Compound & Space group & Method & Result \\
\hline
YRuF$_6$ & R$\bar{3}$ & r2SCAN & average QTAIM charge of Y 2.43 e; average QTAIM charge of Ru 1.87 e; average QTAIM charge of F -0.72 e \\
Ba$_2$Sr$_3$Ag$_4$ & P2$_1$/c & r2SCAN & average QTAIM charge of Ba 1.09 e; average QTAIM charge of Sr 1.22 e; average QTAIM charge of Ag -1.46 e \\
CsRbGeI4 & I4mm & r2SCAN+rVV10 & average QTAIM charge of Cs 0.83 e; average QTAIM charge of Rb 0.86 e; average QTAIM charge of Ge 0.74 e; average QTAIM charge of I -0.61 e \\
FeNbMo$_2$Se$_8$ & Pmm2 & r2SCAN+rVV10 & average QTAIM charge of Fe 0.68 e; average QTAIM charge of Nb 1.57 e; average QTAIM charge of Mo 1.07 e; average QTAIM charge of Se -0.55 e \\
BaLa$_5$Se$_6$ & C2/m & r2SCAN+rVV10 & average QTAIM charge of Ba 1.24 e; average QTAIM charge of La 1.57 e; average QTAIM charge of Se -1.52 e \\
Ag2PbOsCl8 & P2/m & r2SCAN+rVV10 & average QTAIM charge of Ag 0.62 e; average QTAIM charge of Pb 1.35 e; average QTAIM charge of Os 1.46 e; average QTAIM charge of Cl -0.51 e \\
Ag$_2$Hg$_2$Te$_3$O$_{12}$ & P2$_1$/c & r2SCAN & average QTAIM charge of Ag 0.74 e; average QTAIM charge of Hg 1.14 e; average QTAIM charge of Te 3.39 e; average QTAIM charge of O -1.16 e \\
TaNbSe & P4/nmm & r2SCAN+rVV10 & average QTAIM charge of Ta 0.23 e; average QTAIM charge of Nb 0.72 e; average QTAIM charge of Se -0.95 e \\
Co$_2$CrO$_5$ & C2/c & r2SCAN+U & average QTAIM charge of Co 1.54 e; average QTAIM charge of Cr 2.04 e; average QTAIM charge of O -1.03 e \\
Zr$_3$Ni$_2$Ga$_6$ & Pmmn & r2SCAN & average QTAIM charge of Zr 1.37 e; average QTAIM charge of Ni -0.48 e; average QTAIM charge of Ga -0.53 e \\
BaYb2Sb2 & P-3m1 & r2SCAN+rVV10 & average QTAIM charge of Ba 1.32 e; average QTAIM charge of Yb 1.30 e; average QTAIM charge of Sb -1.96 e \\
CoNi$_3$Si$_4$ & Pm & r2SCAN & average QTAIM charge of Co -0.57 e; average QTAIM charge of Ni -0.51 e; average QTAIM charge of Si 0.53 e \\